When a neutral Zn-site vacancy in RhSbZn [F-43m, No. 216] (24-atom cell) is calculated with DFT-r2SCAN, the mean outward relaxation of the nearest neighbours around the defect is 0.052 Å and the maximum host-atom displacement is 0.052 Å.
We ran DFT (LDA) on Ga2Ge2O7 [P21/c] (remark: doubtful: it includes the strain energy of another functional's geometry) and found that its formation energy per atom is -1.95 eV/atom.
When neutral interstitial Mg in Cd3Mg2Se6Zn [Cm, No. 8] (36-atom cell, from the pure elements) is calculated with DFT-HSE06 (remark: doubtful: it includes the strain energy of another functional's geometry), the energy of formation is 1.10 eV.
We ran DFT (LDA) on Sn5BiSb4 [I4/mmm] and found that its computed VBM–CBM gap is 0.00 eV.
We ran r²SCAN+rVV10 on B2Fe2La3N3 [I4/mmm, No. 139] and found that its formation energy per atom is -1.06 eV/atom.
When a (010) slab of AlHg2KS4 [I222, No. 23] (11.2 Å film) is calculated with DFT-HSE06, the electron affinity (EA) is 3.87 eV.
When a (10-10)-oriented slab of PdSe2Zr6 (about 13 Å thick (on the ordered crystal's own axes), with Ti for the outermost Zr) is calculated with DFT-PBEsol, the computed VBM–CBM gap is 0.00 eV.
We ran HISS on a (001) slab of Al2La2Pd [C2/m, No. 12] (9.2 Å film) and found that its computed VBM–CBM gap is 0.00 eV.
When ScMg2Cu2 [P-1] is calculated with HSE12s (remark: doubtful: the cells may differ in a second way, such as a distortion that only some of them made, so their differences needn't come from the stated change), the electronic density of states near the Fermi level (within about 0.4 eV) is 0.473 states/eV per atom.
We ran DFT-HSE06 on OSe3Te [P1, No. 1] and found that its computed width of the largest electronic gap close to E_F is 1.889 eV and its computed energy separation between the highest filled and lowest empty states is 1.889 eV.
When Bi3Sb3Se4S2Te3 [P1] is calculated with vdW-DF-C09 (remark: doubtful: it includes the strain energy of another functional's geometry), the enthalpy of mixing ΔH_mix from the P-1 end members Bi6Se4S2Te3 and Sb6Se4S2Te3 is -7.515 meV/atom.
When a (100) slab of AlAsB2P2 [I-4m2, No. 119] (3.4 Å film) is calculated with PET-OMAD-S+D3(BJ) (machine-learned potential), the surface energy γ is 1.18 J/m².
When InO4Os [P21/c, No. 14] is calculated with DFT-PBEsol, the electronic density of states near the Fermi level (within about 0.4 eV) is 0.588 states/eV per atom, the spin polarization near the Fermi level is -4.26 % and the largest on-site spin moment is 0.325 μ_B.
We ran LAK on a (010) slab of AgInSeTe [Cc, No. 9] (13.3 Å film) and found that its electron affinity (EA) is 4.21 eV.
We ran r²SCAN+SOC on a (001) slab of GeNb [P213, No. 198] (7.6 Å film) and found that its surface energy γ is 1.78 J/m².
When a (001) slab of Ni3Rh2 [Immm, No. 71] (6.4 Å film) is calculated with r²SCAN+rVV10, the WF is 4.58 eV.
We ran DFT-PBEsol on a neutral O vacancy in Ba2CrNbO6 [Fm-3m] (40-atom cell) (remark: not the ground state) and found that its computed width of the largest electronic gap close to E_F is 0.224 eV and its computed energy separation between the highest filled and lowest empty states is 0.000 eV.
When the (10-11) surface of Ti2Cr2C3 [R-3m] (10.1 Å film) is calculated with DFT-PBEsol, the magnetic moment is 0.09 μB/atom.
When a (100) slab of CTi2 [Pnma, No. 62] (14.9 Å film) is calculated with DFT-PBEsol, the surface energy γ is 2.91 J/m².
We ran DFT-PBEsol on substitutional Rh on the Pd site in F8LaPd2 [C2/m, No. 12] (1 in 6) (remark: doubtful: the cells may be in different spin or electronic states, so their differences needn't come from the stated change) and found that its substitution energy E_sub is -0.61 eV.
When a (0001)-oriented slab of AlCuMg2 (about 13 Å thick (on the ordered crystal's own axes), with Cd for the outermost Mg) is calculated with DFT-PBEsol, the WF is 3.71 eV.
We ran HISS on Cd substituting for Al in beta1-Cu3Al [Fm-3m] (25% Cd) (remark: doubtful: the k-mesh, or the interpolation on it, may be too coarse) and found that its electronic density of states near the Fermi level (within about 0.4 eV) is 0.234 states/eV per atom.
When A-Gd2O3 is calculated with PBEsol+SOC, the magnetic moment is 2.78 μB/atom.
When a neutral O interstitial in Ti2Pt9Ge [P4/mmm] (24-atom cell) is calculated with r²SCAN+D3(BJ)-ATM, the electronic density of states near the Fermi level (within about 0.4 eV) is 0.553 states/eV per atom.